Calculated properties

Nb3B2 [P4/mbm] was studied in r²SCAN, where its Nb 4d orbital occupancy per atom equals 4.1, its centre of gravity of the occupied Nb 4d states with respect to the Fermi energy equals -2.46 eV, its B 2p orbital occupancy per atom equals 2.5 and its centre of gravity of the occupied B 2p states with respect to the Fermi energy equals -3.31 eV.